[PBE+D3(BJ)] Cd2Al4Se5S3 (space group Cm) (remark: doubtful: it includes the strain energy of another functional's geometry): energy of mixing from CdAl2S4 and CdAl2Se4 in the I41/amd structure = 12.69 meV/atom